Calculated properties

crystal; symmetry; theory; result
Ba₂PdAu₃; Pmm2, No. 25; r²SCAN; "interband contribution to ε2 at 3 eV 9.7; interband contribution to ε2 at 5 eV 5.1"
ThAsS; P4/nmm, No. 129; r²SCAN; "interband contribution to ε2 at 0.5 eV 17; interband contribution to ε2 at 0.75 eV 4.2; interband contribution to ε2 at 1 eV 4.3; interband contribution to ε2 at 1.25 eV 7.0; interband contribution to ε2 at 1.5 eV 6.2; interband contribution to ε2 at 2 eV 4.8"